According to HSE06 hybrid DFT, NbWCu2Rh2 (Imm2, orthorhombic) has a calculated E_gap of 0.00 eV.
At the rVV10 level, C12H12N2Se2 (P-1, triclinic) shows a mean atomic volume of 10.6 A^3/atom.